Formula; Space group; Case; measured; Functional; Result
lanthanum disilicide; P6/mmm; -; LaSi2 (I41/amd): formation enthalpy -183 kJ/mol (298 K); PET-OMat-S (machine-learned potential); E_form -0.6 eV/atom
Ra2LaSbO6; R-3; -0.75% uniaxial strain along [11-20]; -; PBEsol; static dielectric constant ε0 26
Ti3Zn2Sn; P4/mmm; -; -; vdW-DF3-opt2; average volume per atom 16 A^3/atom
MgCdHg3Te5; R3m; -; -; TASK; me* 0.04 mₑ